Formula  Symmetry  Method  Remark  Result
Ru3AgNi2  P3m1  DFT-HSE06  doubtful  elastic constant C44 13.19 GPa; Poisson's ratio (Hill average) 0.367; longitudinal speed of sound in a polycrystal 5.042 km/s; transverse speed of sound in a polycrystal 2.308 km/s; elastic Debye temperature 324.9 K
InNi$_2$Si$_2$  I4/mmm, tetragonal  PET-OMat-S (machine-learned potential)  -  elastic constant C44 1.72 GPa; Poisson's ratio (Hill average) 0.461
ordered In$_{0.5}$Ga$_{0.5}$Sb  P3m1, trigonal  PET-OMAD-S (machine-learned potential)  -  elastic constant C44 18.65 GPa; Poisson's ratio (Hill average) 0.291; Vickers hardness (empirical estimate) 3.195 GPa; longitudinal speed of sound in a polycrystal 3.573 km/s; transverse speed of sound in a polycrystal 1.938 km/s; elastic Debye temperature 203.8 K
Ru$_4$PdSi$_5$  P4/mmm, tetragonal  PET-MAD-S 1.6 (machine-learned potential)  -  elastic constant C44 76.26 GPa; Poisson's ratio (Hill average) 0.328; longitudinal speed of sound in a polycrystal 6.097 km/s; transverse speed of sound in a polycrystal 3.087 km/s; elastic Debye temperature 441.5 K
Sr2ScSbO6  R-3  SevenNet-0+D3(BJ) (machine-learned potential)  -  elastic constant C44 36.18 GPa; Poisson's ratio (Hill average) 0.415; longitudinal speed of sound in a polycrystal 5.762 km/s; transverse speed of sound in a polycrystal 2.194 km/s; elastic Debye temperature 313.9 K
AgCuZnAl  P4mm  PET-OMat-S (machine-learned potential)  doubtful: it relaxed to a cell whose proportions differ from the given one's by over 8%  elastic constant C44 45.56 GPa; Poisson's ratio (Hill average) 0.378; longitudinal speed of sound in a polycrystal 4.206 km/s; transverse speed of sound in a polycrystal 1.865 km/s; elastic Debye temperature 255.5 K
Cd$_3$Pt$_4$Cu  I4/mmm, tetragonal  PET-OMAD-S (machine-learned potential)  -  elastic constant C44 70.21 GPa; Poisson's ratio (Hill average) 0.360; longitudinal speed of sound in a polycrystal 3.917 km/s; transverse speed of sound in a polycrystal 1.834 km/s; elastic Debye temperature 244.8 K
CsKNaP  P-3m1, trigonal  MACE-MPA-0 (machine-learned potential)  -  elastic constant C44 6.61 GPa; Poisson's ratio (Hill average) 0.235; longitudinal speed of sound in a polycrystal 3.127 km/s; transverse speed of sound in a polycrystal 1.840 km/s; elastic Debye temperature 184.0 K